Compound; Symmetry; Case; Functional; Remark; Result
V5RuGa2; P-4m2; Ga_V[0] defect (site 1 of 2), 32-site supercell; DFT (PBEsol); -; density of electronic states g(E) within roughly 0.4 eV on either side of the Fermi level 0.880 states/eV per atom
Ca3SnPb2Hg3O6Cl6; Cm; -; WC; -; mh* (harmonic average over directions) 1.080 m₀
Y2TaNbSi2; P-4m2; -; DFT (PBEsol); -; density of electronic states g(E) within roughly 0.4 eV on either side of the Fermi level 0.787 states/eV per atom
V2PtSi2; P4/mbm; (100) slab, 9.3 Å slab; r2SCAN meta-GGA; -; WF 4.14 eV
Y12Pb2As7Sb7; R-3; dopants on mutually distant sites; HSE06 hybrid DFT; doubtful: it includes the strain energy of another functional's geometry; pair interaction energy (negative = attractive) 0.082 eV
Sc6BiSe3; P21/m; -; optB88-vdW; -; density of electronic states g(E) within roughly 0.4 eV on either side of the Fermi level 0.762 states/eV per atom
CoAl2; P4/mmm; Si_Al defect, 1 of 16 replaced; TM; doubtful: it includes the strain energy of another functional's geometry; energy of substitution -0.12 eV
Ge2Si2C; Cm; neutral Ge vacancy (next to 1 C), 50-atom cell, from the pure elements; r²SCAN+SOC; doubtful: it includes the strain energy of another functional's geometry; ΔEf 2.38 eV
La4YGa5; P4/mmm; (101) slab, 7.2 Å slab; HSE12s; -; density of electronic states g(E) within roughly 0.2 eV on either side of the Fermi level 0.631 states/eV per atom
YSc4InN6; Pm; Va_Sc[0] defect (site 4 of 4), 24-site supercell; DFT-LDA; -; "computed largest energy gap near the Fermi level 0.981 eV; computed E_LUMO − E_HOMO 0.000 eV"
InCu3O2; Ibam; -; DFT-LDA; doubtful: it includes the strain energy of another functional's geometry; formation enthalpy -0.48 eV per atom
NbPdSi; Pnma; (010) slab, 9.4 Å slab; r2SCAN meta-GGA; -; surface energy 2.45 J m-2
SrCaTe4; P4/nbm; -; vdW-DF2; -; "polycrystalline shear modulus in the Voigt-Reuss-Hill approximation 16.32 GPa; VRH Young's modulus 41.76 GPa; single-crystal elastic constant C11 51.49 GPa; single-crystal elastic constant C12 39.94 GPa"
Cu2Al2SSe3; C2; -; SevenNet-l3i5 (machine-learned potential); -; formation enthalpy -0.68 eV per atom
Sc5PdGa4; P4/mmm; (101) slab, 13.0 Å slab; HSE06 hybrid DFT; -; density of electronic states g(E) within roughly 0.2 eV on either side of the Fermi level 0.452 states/eV per atom
Pu4O4ICl3; I4mm; -; DFT (PBEsol); -; net magnetic moment μ 1.67 μB/atom